Computed values

SrRh2Ga5 in Immm
functional: r²SCAN
Im ε_inter at ħω = 0.5 eV: 49
Im ε_inter at ħω = 0.75 eV: 46
Im ε_inter at ħω = 1 eV: 40
Im ε_inter at ħω = 1.25 eV: 27
Im ε_inter at ħω = 1.5 eV: 23
Im ε_inter at ħω = 2 eV: 16

PtBi₃Te in P2₁/m
functional: r2SCAN+rVV10
Im ε_inter at ħω = 3 eV: 18
Im ε_inter at ħω = 5 eV: 6.3